DFT results

r2SCAN+rVV10 predicts that SiMe3(OEt) adsorbed on amorphous SiO2 with 4.1 OH per nm² (coverage 0.69 per nm², intact) (remark: this method missed its lab check; one small patch, and a learned potential made the glass; the surface is metastable, as it has a lower form) has an E_slab+ads − E_slab − E_ads,free of -1.01 eV.